{"compound": "tetragonal intermetallic Ta3Ru4Al", "space_group": "#123", "system": "(1 1 0) face, 10.8 Å film", "method": "r2SCAN+SOC", "calculated Eg [eV]": 0.00}